Simulation summary

the reaction Ru(acac)(CO)* → Ru(CO)* + acac* on Ru(10-15), acac: acetylacetonate
functional: rev-vdW-DF2
remark: this method missed its lab check; the barrier may be too low, as DFT didn't follow the whole path
activation barrier relative to the adsorbed reactant: 0.49 eV